We ran r²SCAN+rVV10 on AlMe2Cl adsorbed on fluorinated bixbyite In2O3(111), with 10.1 F per nm² (molecularly adsorbed at 0.56 per nm²) (remark: one of several forms of this termination; a bond of the surface opens) and found that its shortest Cl_ads–In_surf bond distance is 2.50 Å, its shortest Al_ads–F_surf bond distance is 1.76 Å, its largest change in aluminum-chlorine bond length on adsorption is 0.254 Å and its largest change in aluminum-carbon bond length on adsorption is 0.011 Å.
We ran optB88-vdW//rev-vdW-DF2 on the reaction TiBr4* → TiBr3* + Br* on Si-terminated C54-TiSi2(111) precovered with 8.8 Br per nm² (surface cell area 1.36 nm²) (remark: the same calculation in rev-vdW-DF2 missed its lab check on clean surfaces' barriers; the surface itself rearranges; it may split as it lands; the layer has a lower arrangement that the search missed; the barrier may be too high, as the path starts above the reactants' lowest state; the layer rearranges into a higher form than its reference, and a lower one may exist; the search may have missed a lower arrangement of the layer; may include a further rebuilding of the surface; the layer is metastable; DFT didn't follow the whole path) and found that its reaction barrier measured from the adsorbed reactant is 2.80 eV.
We ran rev-vdW-DF2 on the reaction Mo(N(CH3)2)3* → Mo(N(CH3)2)2* + N(CH3)2* on Si-terminated tetragonal MoSi2(112) (remark: this method missed its lab check; the surface itself rearranges; the barrier may be too low, as DFT didn't follow the whole path) and found that its reaction barrier measured from the adsorbed reactant is 0.66 eV.
We ran scalar-relativistic MP2 on the Rh–Ba pair (neutral atoms, isolated) (lowest-energy state found, with respect to the isolated atoms) (remark: not checked against measurements; far from CCSD(T), as second order isn't enough) and found that its interaction energy at a separation of 1.6 Å is 10.18 eV and its interaction energy at a separation of 1.8 Å is -0.351 eV.
We ran transition-state theory on r²SCAN+rVV10 on the reaction Si-F + HCl → Si-Cl + HF of one molecule with one Si-F bond in Si36F8O68 model of FSG (SiOF) containing 7 atom % F (at one 1.58 Å bond selected for a low transition-state energy, attacked Si coordinated by F (1.58 Å) and three O (1.61, 1.61 and 1.61 Å), leaving F by 1 Si) (remark: not checked against measurements; the glass is a bond-switching model; no tunnelling or back reaction) and found that its log10 of the pre-exponential factor in s⁻¹ at 25 °C, including the zero-point contribution is 12.7, its log10 of the rate constant in s⁻¹ from the pre-reaction complex at 400 °C is -1.6, its log10 of the rate in s⁻¹, normalized per bond, at the equilibrium gas loading for 1 bar and 400 °C is -5.3, its log10 of the pre-exponential factor in s⁻¹ at 400 °C, including the zero-point contribution is 12.2, its log10 of the rate constant in s⁻¹ from the pre-reaction complex at 900 °C is 4.1 and its log10 of the rate in s⁻¹, normalized per bond, at the equilibrium gas loading for 1 bar and 900 °C is -0.5.
We ran r²SCAN+rVV10 on a surface O atom (bonded to H and 2 Al, and to Zn of the adsorbate; donating 2 H bonds to O; level with the adsorbate-free surface's top heavy atom) beside intact adsorbed ZnEt2 on (0001)-oriented α-Al2O3 with its surface hydroxylated to 15.3 bridging OH per nm² (surface coverage 0.73 nm⁻²) and found that its oxygen–hydrogen bond length is 0.98 Å, its length of the shortest oxygen–aluminum bond is 1.86 Å, its longest O–Al bond length is 2.00 Å, its O–Zn bond length to the adsorbate is 2.16 Å and its shortest donated H···O hydrogen-bond length is 2.06 Å.
We ran PBEsol on the step along [011] on the (100) surface of copper (Cu) [Fm-3m] (7-fold coordinated Cu atom (neighbors within 3.03 Å) on the stepped (7 -1 1) surface with 8.8 Å wide terraces and unreconstructed single-layer steps) and found that its displacement u⊥ from the bulk lattice site (normal to the vicinal plane, positive outwards) is -0.13 Å, its average relative bond-length change Δd/d_bulk is -1.9 % and its εd − EF (occupied states only) is -2.42 eV.
We ran CCSD(T)//PBE0-D3(BJ) on the gas-phase reaction GeCpCl3 → GeCl3 + Cp (remark: not checked against measurements) and found that its bond strength as the dissociation enthalpy at T = 298 K is 268.4 kJ mol⁻¹.